Simulation summary

BaSrAg2Au2Sn2Se8 (P2) by DFT-LDA → electron effective mass 0.30 mₑ
YLa5C3Se3 (Cm, #8) by HSEsol → electron effective mass 0.34 mₑ